First-principles data

DD-r2SCAN run on 4H-SiC (P63mc), As on Si's site next to a vacancy of Si, on the hexagonal site of Si and the quasi-cubic site of Si, net spin 3 μB at charge 0 and 2 μB at charge -1, in a metastable form at charge -1 (remark: the same atoms are lower as another defect; the spin is unsure; from an extrapolated curve; such barriers missed their lab check, and real ones can be far lower) finished: classical activation energy for electron capture at charge 0, from the CC diagram = 2.38 eV